Q: What does rev-vdW-DF2 give for the band of the Hf-O stretch of OH bonded to Hf (mixed with the bend of OH bonded to Hf; one mode per cell) at the reacting site before the step O-HfCl(OH)2* + H2O → O-Hf(OH)3* + HCl (earlier: HfCl4 binds at O-H and loses Cl as HCl, then H2O replaces the grafted group's Cl with OH, releasing HCl (twice)) on α-cristobalite SiO₂(101) with a single-silanol density of 4.9 nm⁻² (simulation cell of 1.6 nm²) (remark: such values missed their lab check in r2SCAN+rVV10)?
A: The harmonic frequency is 621 1/cm.